Computed values

r²SCAN run on orthorhombic ordered Hf0.75Zr0.25Ru in Pmmm, neutral Hf vacancy (site 1 of 2), 32-atom cell, from the pure elements finished: defect formation energy = 4.27 eV
DFT-LDA run on cubic ordered Ta0.25Nb0.75C in Pm-3m, neutral Nb vacancy, 32-atom cell, from the pure elements (remark: doubtful: it includes the strain energy of another functional's geometry) finished: defect formation energy = 5.47 eV
DFT-LDA run on half-Heusler VCoGe, neutral Ge on the vanadium site, 24-atom cell, from the pure elements (remark: doubtful: it includes the strain energy of another functional's geometry) finished: defect formation energy = 1.35 eV
GGA-PBEsol run on InGa6As7 in I-4m2, neutral In-on-Ga antisite (site 3 of 3), 28-atom cell, from the pure elements finished: defect formation energy = 0.37 eV
GGA-PBEsol run on rhombohedral ordered Cd0.25Hg0.5Zn0.25Te in R3m, neutral Hg on the Te site (next to 3 Cd and 1 Hg), 32-atom cell, from the pure elements finished: defect formation energy = 1.71 eV
r²SCAN run on trigonal ordered Ga2.5Al1.5N3As in P3m1, neutral N vacancy (site 3 of 6), 48-atom cell, from the pure elements finished: defect formation energy = 1.34 eV
AM05 run on monoclinic Pb4CdSTe4 in C2/m, neutral Pb vacancy (next to 6 Te), 30-atom cell, from the pure elements (remark: doubtful: it includes the strain energy of another functional's geometry) finished: defect formation energy = 1.87 eV
GGA-PBEsol run on rhombohedral Hf3Zr3TiN8 in R-3m, neutral Ti on the Hf site, 30-atom cell, from the pure elements finished: defect formation energy = 0.49 eV